Simulation summary

YAgS2 [C2, No. 5]
functional: HSE06
formation energy per atom: -1.54 eV per atom

ordered BaSi0.75Ge0.25N2 [P-4, No. 81]
functional: PBEsol+D3(BJ)
remark: doubtful: it includes the strain energy of another functional's geometry
formation energy per atom: -1.12 eV per atom

Ag8Sb [I4/mmm, No. 139]
functional: PBEsol
formation energy per atom: 0.01 eV per atom

Mg4SnSb [P4/mmm, No. 123]
functional: LDA
remark: doubtful: it includes the strain energy of another functional's geometry
formation energy per atom: -0.21 eV per atom

Nb2W4PtAl [Pm]
functional: PET-OMat-S (machine-learned potential)
formation energy per atom: -0.14 eV per atom

Rb2BaCd2S4 [C2/m, No. 12]
functional: PBEsol
formation energy per atom: -1.16 eV per atom

Sr3In4Ge2 [C2/m, No. 12]
functional: r2SCAN+SOC
remark: doubtful: it includes the strain energy of another functional's geometry
formation energy per atom: -0.57 eV per atom

TiMo2S5Se [Cm, No. 8], free-standing 2D crystal, 1 layer
functional: rVV10
formation energy per atom: -0.88 eV per atom

CuNi5In2 [Amm2]
functional: r²SCAN
formation energy per atom: -0.07 eV per atom

ordered Cd0.25Hg0.75Se [I-42m, No. 121]
functional: PBEsol
formation energy per atom: -0.29 eV per atom

Al4Ga2PN5 [C2, No. 5]
functional: PET-OMAD-S (machine-learned potential)
formation energy per atom: -0.63 eV per atom

LiNi2Cu9 [P-3m1, No. 164]
functional: PBEsol
formation energy per atom: -0.01 eV per atom

Sn4PbSe5S [C2/m]
functional: PET-MAD-S 1.6 (machine-learned potential)
formation energy per atom: -0.44 eV per atom

Au4Ag2CdSn2 [Cm, No. 8]
functional: BEEF-vdW
formation energy per atom: -0.06 eV per atom

Ni3C [P6322]
functional: GAM
remark: doubtful: it includes the strain energy of another functional's geometry
formation energy per atom: 0.29 eV per atom
measured: Ni3C (R-3c): formation enthalpy 38.5 kJ/mol (298 K)

Ba4MgAgSn4 [Cm, No. 8]
functional: PET-OMat-S (machine-learned potential)
formation energy per atom: -0.58 eV per atom

Co2NiPtCu6 [Pm]
functional: AM05
remark: doubtful: it includes the strain energy of another functional's geometry
formation energy per atom: 0.05 eV per atom

Sn2PbCd2S5 [C2/m, No. 12]
functional: r²SCAN
formation energy per atom: -0.56 eV per atom

Mg2LaCd3 [Amm2, No. 38]
functional: TM
formation energy per atom: -0.13 eV per atom

Ag2GeS3 [P2_1/c, No. 14]
functional: PBEsol
formation energy per atom: -0.22 eV per atom
measured: Ag2GeS3 (Cmc21): formation enthalpy -198 kJ/mol, or -0.342 eV/atom (298 K, EMF)

LaScCu3Ni [P3m1, No. 156]
functional: BEEF-vdW
formation energy per atom: -0.27 eV per atom

SrRhBi [P2_1/m, No. 11]
functional: optB88-vdW
remark: doubtful: it includes the strain energy of another functional's geometry
formation energy per atom: -0.55 eV per atom

CuAsO2 [P-1], sheet, 1 layer
functional: r2SCAN+D3(BJ)
formation energy per atom: -0.77 eV per atom

ordered Mg0.25Zn0.75Se0.375S0.125Te0.5 [Fmm2, No. 42]
functional: SevenNet-l3i5 (machine-learned potential)
formation energy per atom: -0.70 eV per atom